| formula | case | functional | remark | result |
|---|---|---|---|---|
| clean Cu(111) | C atom (bonded to 3 C and As) of intact adsorbed AsH2(tBu), coverage = 1.14/nm2 | r2SCAN on r2SCAN+rVV10 geometries | - | Bader charge of C (ground state) -0.18 e |
| amorphous Si3N4 bearing 4.3 NH2 groups and 4.3 NH groups per square nanometer | C atom (in a molecule with no bond to the surface; bonded to N and 2 C) of intact adsorbed aniline, coverage = 0.86/nm2 | r2SCAN on r2SCAN+rVV10 geometries | one small patch, and a learned potential made the glass; the surface is metastable, as it has a lower form | Bader charge of C (ground state) 0.47 e; Bader charge of C (with the core hole, counting its charge) -0.82 e; adsorbate's gain of Bader electrons with the core hole (which overstates the charge transfer) 0.10 |
| bare monoclinic HfO2(001) | C atom (bonded to H, 2 C and Co; one of 5 alike) of intact adsorbed CoCp(CO)2, coverage 0.95 per nm² | r2SCAN on r2SCAN+rVV10 geometries | the surface is metastable, as it has a lower form; a bond of the surface opens | Bader charge of C (ground state) -0.20 e; range of the initial-state C 1s shifts over the like atoms (highest less lowest) 0.27 eV |
| bare α-Al2O3(1-102) | C atom (in C5H7O2; bonded to O and 2 C; one of 2 alike) of reacted acetylacetone (enol) (split into C5H7O2 (on Al) and H (on O)), coverage 0.82 per nm² | r2SCAN on r2SCAN+rVV10 geometries | other products may be lower; less sure, as electrons probably drifted into a level that the hole pulls down | Bader charge of C (with the core hole, counting its charge) -0.39 e; adsorbate's gain of Bader electrons with the core hole (which overstates the charge transfer) 0.17 |
| Si(111), with one F on each top Si atom | C atom (in C2H6AlCl; bonded to 3 H and Al; one of 2 alike) of reacted AlMe2Cl (turned into C2H6AlClF (with F from the slab, on Si)), coverage 0.87 per nm² | r2SCAN on r2SCAN+rVV10 geometries | an idealized termination; other products may be lower | Bader charge of C (ground state) -0.72 e; Bader charge of C (with the core hole, counting its charge) -1.36 e; adsorbate's gain of Bader electrons with the core hole (which overstates the charge transfer) 0.10 |
| clean W(110) | C atom (bonded to 3 H and C; C-C 1.52 Å) of intact adsorbed AlEt3, coverage = 0.88/nm2 | r2SCAN on r2SCAN+rVV10 geometries | at best metastable, as a reacted form is lower | Bader charge of C (ground state) -0.01 e; Bader charge of C (with the core hole, counting its charge) -1.11 e; adsorbate's gain of Bader electrons with the core hole (which overstates the charge transfer) 0.51 |
| bare cubic TaN(100), distorted | C atom (bonded to 3 C and Ru) of intact adsorbed Ru(EtCp)2, coverage 0.65 per nm² | r2SCAN on r2SCAN+rVV10 geometries | the thin slab distorts; the surface is metastable, as it has a lower form; a lower magnetic state wasn't used; partly dissociated, with a bond stretched by over 18%; a bond of the surface opens | Bader charge of C (ground state) -0.20 e; Bader charge of C (with the core hole, counting its charge) -1.24 e; adsorbate's gain of Bader electrons with the core hole (which overstates the charge transfer) 0.71 |
| 4H-silicon carbide | O_C–Ge_Si center, 4H polytype, charge +2, on the C site with 4 Si at 1.88 to 1.90 Å and the Si site with 4 C at 1.89 to 1.90 Å, atom: C with 3 Si at 1.88 to 1.92 Å and 1 Ge at 1.90 Å, 1.9 Å from the defect | r²SCAN | - | Bader charge of C (ground state) -2.40 e; change in the Bader charge of C (from the perfect crystal) 0.37 e |
| hydroxylated bixbyite Y2O3(111) surface with 3.1 bridging OH groups per nm² | C atom (in CHO2; bonded to H and 2 O) of reacted HCOOH (split into CHO2 (on Y) and H (on O)), coverage = 0.52/nm2 | r2SCAN on r2SCAN+rVV10 geometries | other products may be lower; less sure, as electrons probably drifted into a level that the hole pulls down | Bader charge of C (with the core hole, counting its charge) 0.46 e; adsorbate's gain of Bader electrons with the core hole (which overstates the charge transfer) 0.40 |
| hydroxyl-covered anatase TiO2(001) with a terminal OH density of 4.7 × 10¹⁴ cm⁻² | C atom (bonded to H and 2 C; one of 4 alike) of intact adsorbed benzotriazole, coverage = 0.78/nm2 | r2SCAN on r2SCAN+rVV10 geometries | the real surface's full reconstruction is left out | Bader charge of C (ground state) 0.03 e; Bader charge of C (with the core hole, counting its charge) -1.24 e; adsorbate's gain of Bader electrons with the core hole (which overstates the charge transfer) 0.09; range of the initial-state C 1s shifts over the like atoms (highest less lowest) 0.19 eV |
| α-cristobalite SiO2(101) with 4.9 Q³ silanols/nm² | C atom (bonded to H, 2 C and Sc; C-C 1.42 Å, C-Sc 2.46 Å; one of 8 alike) of intact adsorbed Sc(MeCp)3, coverage = 0.61/nm2 | r2SCAN on r2SCAN+rVV10 geometries | partly dissociated, with a bond stretched by over 18% | Bader charge of C (ground state) -0.18 e; Bader charge of C (with the core hole, counting its charge) -1.29 e; adsorbate's gain of Bader electrons with the core hole (which overstates the charge transfer) 0.07; range of the initial-state C 1s shifts over the like atoms (highest less lowest) 0.12 eV |
| adsorbate-free In2O3(111) in the bixbyite structure | C atom (bonded to 3 H and Si; C-Si 1.88 Å; one of 2 alike) of intact adsorbed SiMe3(NMe2), coverage = 0.56/nm2 | r2SCAN on r2SCAN+rVV10 geometries | - | Bader charge of C (ground state) -0.75 e; Bader charge of C (with the core hole, counting its charge) -1.36 e; adsorbate's gain of Bader electrons with the core hole (which overstates the charge transfer) 0.12; range of the initial-state C 1s shifts over the like atoms (highest less lowest) 0.30 eV |
| hydroxylated hexagonal La2O3(0001), with 10.0 OH per nm² | C atom (in C8H24N4Ta; bonded to 3 H and N; one of 8 alike) of the adsorbed product of the step O-H* + Ta(NMe2)5 → O-Ta(NMe2)4* + HNMe2, coverage 0.83 per nm² | r2SCAN on r2SCAN+rVV10 geometries | one of several forms of this termination; the surface is metastable, as it has a lower form; the product may have lower forms; a little less sure, as it converged slowly | Bader charge of C (with the core hole, counting its charge) -0.74 e; adsorbate's gain of Bader electrons with the core hole (which overstates the charge transfer) 0.17 |
| bare Ir(111) | C atom (bonded to 3 H and N; one of 4 alike) of intact adsorbed Hf(NEtMe)4, coverage 0.63 per nm² | r2SCAN on r2SCAN+rVV10 geometries | - | Bader charge of C (ground state) 0.30 e; Bader charge of C (with the core hole, counting its charge) -0.79 e; adsorbate's gain of Bader electrons with the core hole (which overstates the charge transfer) 0.52; range of the initial-state C 1s shifts over the like atoms (highest less lowest) 0.49 eV |
| pristine TiN (100) facet | C atom (bonded to H, 2 C and Co) of intact adsorbed CoCp(CO)2, coverage = 0.86/nm2 | r2SCAN on r2SCAN+rVV10 geometries | partly dissociated, with a bond stretched by over 18% | Bader charge of C (ground state) -0.18 e; Bader charge of C (with the core hole, counting its charge) -1.25 e; adsorbate's gain of Bader electrons with the core hole (which overstates the charge transfer) 0.64 |
| diamond(111), with one H on each top C atom | surface C atom (bonded to 3 C, and to Mo of the adsorbate; 0.1 Å above the adsorbate-free surface's top heavy atom) beside the adsorbed product of the step C-H* + MoO2Cl2 → C-MoO2Cl* + HCl, coverage 1.14 per nm² | r2SCAN on r2SCAN+rVV10 geometries | the product may have lower forms | Bader charge of C (ground state) -0.32 e; Bader charge of C (with the core hole, counting its charge) -1.09 e |